Formula  System  Theory  Remark  Result
amorphous In-Ga-Zn oxide (In:Ga:Zn = 2:1:2)  Zn atom (bonded to 4 O; 3.44 Å from the defect) at an O vacancy with one H 2.9 Å away (charge -1; as H on metal; the missing O was bonded to 2 Ga and 1 Zn; the metals nearest to the vacant site are In at 2.1 Å, In at 2.1 Å, Zn at 2.2 Å, Zn at 3.3 Å and Ga at 3.4 Å)  HSE06 on r2SCAN geometries  such values missed their lab check; a learned potential made the glass; it may ionize in a larger cell; metals trap two of the electrons, and in HSE06 such forms are almost never as stable as charge +1; includes a lasting rearrangement of the glass  ⁶⁷Zn quadrupole coupling constant (C_Q) 35.5 MHz
NiAl (CsCl prototype), Σ5 (210)[001] symmetric tilt GB, Co on Al site  one solute per 0.73 nm² of boundary area  DFT (PBEsol)  not checked against measurements  change in Griffith work of interfacial separation per solute atom (Rice-Wang, negative if embrittling), solute at the energetically preferred site on either fracture surface 0.52 eV